At the AM05 level, chalcopyrite-type CuPN$_{2}$ (+2.4% uniaxial strain parallel to [001]) shows a theoretical smallest direct gap of 2.022 eV.